We ran r2SCAN on a neutral C interstitial in Ta5BGe3 in P63/mcm (36-atom cell, from the pure elements) and found that its formation energy is 2.60 eV. We ran HSE06 on a (0 0 1) slab of Ni2PtFe6 in #12 (10.5 Å film) and found that its calculated band gap is 0.00 eV.